Computed values

crystal  space group  case  method  remark  result
orthorhombic ordered Mg₀.₅Zn₀.₅O  Pmc2₁  Mg-site B (B_{Mg}), alloy with an ordered atomic arrangement  HSE06  -  distance from the B atom to its nearest neighbour, O (charge +1) 1.53 Å; displacement of the B atom from the lattice site (charge +1) 0.04 Å
gaseous Cu(PH3)  -  name: (phosphine)copper  binary-encounter-Bethe (BEB) theory on G0W0 levels//ωB97X-D3(BJ)  not checked against measurements  electron-impact ionization rate coefficient (Maxwellian electrons, kT = 2 eV) 2.1e-15 m³/s; electron-impact ionization rate coefficient (Maxwellian electrons, kT = 3 eV) 7.8e-15 m³/s; electron-impact ionization rate coefficient (Maxwellian electrons, kT = 5 eV) 2.8e-14 m³/s; electron-impact ionization rate coefficient (Maxwellian electrons, kT = 10 eV) 9.4e-14 m³/s
InF₃(011̄2)  -  reaction In(dmae)3* → In vacancy + In(dmae)3(g) (dmae = 2-dimethylaminoethoxide) at a top In atom (originally bonded to 6 F), cell area 1.17 nm²  HSE06-D3(BJ)//r2SCAN+rVV10  not checked against measurements; crowded by its periodic images  desorption energy of the etch product 5.00 eV
a Si vacancy near the interface of HfO2/SiO2 on Si(001)  -  4.4 Å into the Si from interface 1, the upper (001) face of Si against SiO2, at a site bonded to 4 Si  TASK  one site in one model; a nearby site is lower; a lower state of another sort isn't counted; the defect moves or rebonds away from this site; the same calculation in HSE06 missed its lab check  transition level above valence band of Si (-1/-2) 0.86 eV
amorphous Al₂O₃ on cubic bixbyite In₂O₃(001)  -  O atom (bonded to 1 Al at 1.74 Å and 2 In at 2.08 to 2.20 Å; 3.1 Å from the defect's centre; 0.1 Å into the bixbyite In2O3 from the interface) at an O vacancy with added F (charge +1; 1.4 Å into the amorphous Al2O3 from the interface) in a stack  PBEsol ΔSCF on HSE06 geometries  atoms' shifts narrowly missed their lab check; one small model of the interface  core-level O 1s binding-energy shift (relative to the same atom without the defect) 0.67 eV; initial-state part of the O 1s shift (relative to the same atom without the defect) 0.63 eV; final-state (screening) part of the O 1s shift (relative to the same atom without the defect) 0.04 eV
protolytic elimination of HBr from NbBr₅ + H₂O₂ to form Nb(OOH)Br₄ in the gas phase  -  -  ωB97M-V//ωB97X-D3(BJ)  this method missed its lab check on transition metals' reaction enthalpies  reaction enthalpy at 298 K -32.3 kJ/mol; Gibbs energy of reaction at 100 °C and 1 bar -26.6 kJ/mol; Gibbs energy of reaction at 200 °C and 1 bar -25.5 kJ/mol; Gibbs energy of reaction at 300 °C and 1 bar -24.7 kJ/mol; Gibbs energy of reaction at 400 °C and 1 bar -24.0 kJ/mol
zinc-blende GaP  F-43m  Si on Ga's site next to Te on P's site, charge +1, spin 1/2, about C3v symmetry, nucleus: Ga with 4 P at 2.35 to 2.39 Å, 3.93 Å from the atom with the most spin, mean of 6 alike  HSE06  this charge is never the stable one  net spin on the atom (in its Voronoi cell) 0.017 electrons; net s spin on the atom (in its PAW sphere) 0.003 electrons; net p spin on the atom (in its PAW sphere) 0.008 electrons; net d spin on the atom (in its PAW sphere) 0.002 electrons
a-InGaO (In:Ga = 1:1)  -  O atom (of a hydroxyl; neighbours In at 2.16 Å (which has 5 O), In at 2.36 Å (6 O); H at 0.976 Å; 0.98 Å from the defect) at interstitial H (charge +1; as a hydroxyl; nearest metals In at 2.6 Å, In at 2.6 Å, In at 3.0 Å, In at 3.4 Å and In at 3.4 Å)  r2SCAN ΔSCF  a learned potential made the glass; without the cell's charged background, about 0.2 eV higher per unit of positive charge  core-level O 1s binding-energy shift (relative to its element's mean in the defect-free film) 1.18 eV
gaseous TiPh(OMe)3  -  name: trimethoxo(phenyl)titanium  ωB97X-D3(BJ)  -  Ti-C distance (center to ligand) 2.079 Å; Ti-O distance (center to ligand) 1.782 Å; smallest C-Ti-O angle 105 degrees; largest C-Ti-O angle 106 degrees; smallest O-Ti-O angle 112 degrees; largest O-Ti-O angle 114 degrees
gallium nitride  -  Sc–N complex (Sc_{Ga}–Nᵢ), spin-polarized, total moment 1 μB at charge state +2 and 2 μB at charge state +1  r²SCAN  one charge would lose its carrier to a band; such energies were too low in their lab check  vertical emission energy if radiative (electron capture at charge +2) 0.94 eV; vertical photoionization energy (hole release from charge +2) 1.42 eV
Si3H8 adsorbed on Si-terminated CoSi2(111) precovered with 4.0 (Cp) per nm²  -  1.49 nm² cell  rev-vdW-DF2  this method missed its lab check on clean surfaces; the layer has a lower arrangement that the search missed; the clean surface's cell may differ in width  change in adsorption energy from the clean surface (positive if weaker) -0.08 eV
interstitial P in amorphous Ir₄₅Ta₅₅  -  seeded in the largest open-volume sites and relaxed, site-averaged  PBEsol on r2SCAN geometries  not checked against measurements; a learned potential made the glass  solution energy (against bulk P) -1.42 eV; solution energy at the easiest hop's saddle (against bulk P) -0.39 eV
cuprite (cuprous oxide)  -  Zn–vacancy complex (Zn_{Cu}–Va_{O}), net charge -1 e  r²SCAN  such values missed their lab check  initial-state O 1s binding-energy shift from the perfect crystal (one atom 2.7 Å from the defect's centre) -0.68 eV; initial-state O 1s binding-energy shift from the perfect crystal (one atom 3.5 Å from the defect's centre) -0.44 eV; initial-state O 1s binding-energy shift from the perfect crystal (one atom 3.6 Å from the defect's centre) -0.56 eV; initial-state O 1s binding-energy shift from the perfect crystal (one atom 3.7 Å from the defect's centre) -0.59 eV; initial-state O 1s binding-energy shift from the perfect crystal (one atom 4.0 Å from the defect's centre) -0.61 eV; initial-state O 1s binding-energy shift from the perfect crystal (one atom 4.6 Å from the defect's centre) -0.69 eV
monoclinic β-Ga₂O₃ (C2/m) with 1.67% of the Ga atoms replaced by B (6.3×10²⁰ cm⁻³)  -  neutral dopant in a periodic supercell, site coordinated by 4 O, undoped r2SCAN lattice parameters, C_s site symmetry, without SOC  TASK on r2SCAN geometries  not checked against measurements; another form is close in energy, and other methods may prefer it  band velocity relative to the undoped band's (corrected for the array's band folding, conduction band, at the level that one electron per dopant would reach) 0.99; spectral weight kept by the unfolded band (conduction band, at the level that one electron per dopant would reach) 98 %; share of the band on B (conduction band, at the level that one electron per dopant would reach) 0.2 %; share of the band on the replaced atom before doping (conduction band, at the level that one electron per dopant would reach) 0.9 %
low-cristobalite SiO₂(101) (single-silanol coverage: 4.9 nm⁻²)  -  band of the symmetric N-C stretch of CH3 bonded to N (2 modes per cell) at the reacting site after the step O-H* + HfCp(NMe2)3 → O-Hf(C5H5)(NMe2)2* + HNMe2, simulation cell of 1.6 nm²  r2SCAN+rVV10  the product may have lower forms  mean length of the stretching bonds 1.458 Å; Cartesian force constant between the bond's two atoms (along the bond) 19.3 eV/Å²; share of the named motion in the band 76 %
beta-silicon nitride  P6₃/m  Si-site Tc (Tc_{Si}), spin-polarized, total moment 1 μB at charge state 0 and 0 μB at charge state -1  HISS  such values missed their lab check  vertical emission energy if radiative (electron capture at charge 0) 2.39 eV; vertical photoionization energy (electron release from charge -1) 3.83 eV; vertical emission energy if radiative (hole capture at charge -1) 2.80 eV; vertical photoionization energy (hole release from charge 0) 4.23 eV
substitution of C₃H₄N₂ for H₂O in aqueous [Pd(C₃H₄N₂)(H₂O)₃]²⁺ to form [Pd(C₃H₄N₂)₂(H₂O)₂]²⁺  -  ligand, in any protonation state: pyrazole  PBE0-D3(BJ)/SMD//B3LYP-D4 with no outer waters  the same calculation in ωB97M-V/SMD missed its lab check; the method's mean absolute error on like measurements is 10.0 log units  log10 of the binding constant at 25 °C 10.1
decomposition CHCHCC* → C₂H₂* + C2* on Si/Ti-terminated C54-structured TiSi₂(131) (axes a < b < c)  -  -  RPBE//rev-vdW-DF2  not checked against measurements  reaction energy (each species adsorbed separately) 0.06 eV
threefold-coordinated Ge atom bonded to two Ge and one O, close to the Al₂O₃/Ge(001) interface  -  0.3 Å into the Ge from interface 2, the lower (001) face of Ge against Al2O3, total charge 0, reaction: Ge• + H2 → Ge-H + H  HSE06  one path at one site in one model; an end point may not be fully relaxed; not checked against measurements  reaction energy from separated reactants to separated products 1.65 eV
amorphous In-Zn oxide (In:Zn = 1:3)  -  O atom (of a hydroxyl; neighbours Zn at 2.01 Å (which has 4 O), In at 2.10 Å (5 O), In at 2.54 Å (6 O); H at 0.997 Å; 1.0 Å from the defect) at interstitial H (charge +1; as a hydroxyl; nearest metals Zn at 2.3 Å, Zn at 2.5 Å, In at 2.8 Å, In at 2.8 Å and In at 3.0 Å)  HSE06 ΔSCF on r2SCAN geometries  a learned potential made the glass; includes a lasting rearrangement of the glass; without the cell's charged background, about 0.2 eV higher per unit of positive charge  core-level O 1s binding-energy shift (relative to its element's mean in the defect-free film) 1.01 eV
the aqueous cleavage of the Si-Si bond of SiH2(SiH3)-SiH3 (a cluster model of silicon) by HF2⁻  -  2 further explicit waters, etchant at 1 mol/L, an alternative to the lowest path found, associative path  LC-ωPBE-D3(BJ)/SMD//B3LYP-D4  this method missed its lab check  Gibbs energy barrier at 25 °C (largest rise from the reactants or any minimum reached first) 119.3 kJ/mol
acetylacetone (enol) adsorbed on AlN(10-10), with one NH2 on each top Al and one H on each top N  -  coverage 1.08 per nm², intact  r2SCAN+rVV10  at best metastable, as a reacted form is lower in r2SCAN+rVV10  net Bader charge on the adsorbate -0.02 e; vacuum level shift on adsorption 0.28 eV
orthorhombic nickel monosilicide  Pnma  random substitution of nickel by cobalt, 3.1 defects per 100 lattice sites, i.e. 6% of the Ni sublattice  PBEsol  -  root-mean-square displacement of the atoms from their lattice sites 0.02 Å; largest principal strain against the perfect crystal at equal volume (in any cell, uncertain by up to 2 points) 0.7 %
monoclinic zirconia  P2₁/c  La–H complex (La_{Zr}–Hᵢ), charge -1, spin 1/2, about C1 symmetry, nucleus: Zr with 7 O at 2.06 to 2.28 Å, 3.58 Å from the atom with the most spin  PBEsol on HSE06 geometries  hardly checked against measurements for such a metal; this charge is never the stable one; much of the isotropic part may be the PAW potential's error; the isotropic part is numerically unsure by about 3 MHz; the orbital term is left out, and may be large; the isotropic part lacks core polarization  isotropic ⁹¹Zr hyperfine coupling a -8.57 MHz
reaction NiCp(NO)* → Ni(Cp)* + NO* on Si-terminated NiSi2(111) precovered with 5.2 I per nm²  -  A = 1.15 nm²  harmonic transition-state theory on r2SCAN+rVV10//rev-vdW-DF2  the same calculation in rev-vdW-DF2 missed its lab check on clean surfaces' barriers; may be too fast, as any rise to the separated fragments isn't counted  log10 of the reaction probability per collision from the gas (300 °C, if the layer doesn't block it) -0.7
bixbyite In2O3  Ia-3  Ga on In's site next to interstitial O, charge +1, spin 1/2, on the In site with 6 O at a mean 2.19 Å, about C1 symmetry, nucleus: O with 3 In at 2.11 to 2.26 Å and 1 Ga at 2.21 Å, 2.61 Å from the atom with the most spin  HSE06  -  isotropic ¹⁷O hyperfine coupling a -1.68 MHz; axial ¹⁷O hyperfine coupling b (A∥ = a + 2b) -4.23 MHz; quadrupole coupling eQVzz/h of ¹⁷O -1.99 MHz; field-gradient asymmetry η 0.26; net spin on the atom (in its Voronoi cell) 0.020 electrons; net p spin on the atom (in its PAW sphere) 0.018 electrons
gaseous S2F2  -  name: disulfur difluoride  G0W0@ωB97X-D3(BJ)//ωB97X-D3(BJ)  -  binding energy of occupied level 7 (counted from the highest, with levels of like energy grouped) 18.4 eV
hydroxylated monoclinic HfO2(-111), with 2.3 terminal OH and 2.3 bridging OH per nm²  -  band of the antisymmetric Hf-O stretch of O bonded to three Hf and Mo (mixed with the Mo-O stretch of O bonded to three Hf and Mo; the highest in wavenumber of 3 such; one mode per cell) at the reacting site after the step O-MoF5* + H2O → O-MoF4(OH)* + HF (earlier: MoF6 binds at O-H and loses F as HF), 1.3 nm² cell  PBEsol  such values missed their lab check in r2SCAN+rVV10; other bonds also changed, which the equation doesn't show; the product may have lower forms; less sure, as it couples to atoms that were held  harmonic wavenumber 556 cm-1
hafnon (hafnium silicate)  -  F–Ti complex (F_{O}–Ti_{Hf}), charge 0, spin 1/2, about Cs symmetry, nucleus: O with 1 Si at 1.63 Å, 1 Ti at 2.11 Å and 1 Hf at 2.25 Å, 2.11 Å from the atom with the most spin, mean of 2 alike  HSE06  -  principal ¹⁷O hyperfine value (smallest in size) 3.52 MHz; principal ¹⁷O hyperfine value (middle in size) 4.53 MHz; principal ¹⁷O hyperfine value (largest in size) 5.14 MHz; core-polarization part of the isotropic ¹⁷O hyperfine coupling -0.59 MHz
GeSi3  P-4m2  As on Ge's site, an ordered alloy  DD-RSH-CAM  a less sure level; may be too deep; this method missed its lab check  transition level below conduction band (+1/0) 0.14 eV
initially unpassivated, dimerized silicon (100) in the buckled p(2×2) structure, after adsorbing 13.5 sulfur atoms per nm²  -  reaction 1/2 S2(g) → S(surface), cell area 1.18 nm²  r2SCAN+rVV10  this method missed its lab check on metals; a rebuilt layer, which a real surface needn't reach  mean reaction energy (from zero up to this coverage) -2.19 eV; mean reaction energy (from 10.2 per nm² up to this coverage) -1.89 eV
one V atom on free-standing monolayer 1H-TaS2 with O in place of one S of the upper face  -  at the transition state for passing through  rev-vdW-DF2  -  shortest V-Ta distance 2.57 Å; deformation energy of the sheet 4.28 eV